Computed values

| formula | space group | theory | phonon free energy at 50 K [meV/atom] | phonon free energy at 100 K [meV/atom] | phonon free energy at 200 K [meV/atom] | phonon free energy at 298 K [meV/atom] | phonon free energy at 600 K [meV/atom] | phonon free energy at 1000 K [meV/atom] |
|---|---|---|---|---|---|---|---|---|
| In2SiO5 | No. 58 | r²SCAN | 77 | 75 | 66 | 51 | -31 | -193 |
| Cu2SnTe3 | No. 44 | r2SCAN+rVV10 | 21 | 14 | -13 | -52 | -215 | -490 |
| K3TaF8 | No. 186 | r²SCAN | 45 | 42 | 26 | 0.0 | -118 | -332 |
| Ba2SrI6 | No. 189 | r2SCAN+rVV10 | 11 | 1 | -36 | -86 | -281 | -601 |
| Mn4OF6 | No. 137 | r2SCAN+U | 46 | 44 | 32 | 10 | -96 | -296 |
| BaSnS2 | Pm | r2SCAN+rVV10 | 26 | 21 | -2 | -36 | -185 | -441 |
| MgV(CO3)2 | No. 148 | r2SCAN+U | 110 | 109 | 104 | 93 | 31 | -100 |
| Cs2HgPdCl6 | I4/mmm | r2SCAN+rVV10 | 21 | 13 | -17 | -58 | -228 | -512 |
| Ca2(CN2)F2 | No. 164 | r²SCAN | 79 | 78 | 69 | 52 | -34 | -202 |
| Bi2FePd3O8 | No. 2 | r2SCAN+U | 60 | 57 | 46 | 27 | -68 | -251 |
| CuInTeS | No. 9 | r2SCAN+rVV10 | 27 | 22 | -2 | -36 | -185 | -441 |
| Ba3Al2P4 | No. 62 | r2SCAN+rVV10 | 36 | 32 | 13 | -16 | -147 | -379 |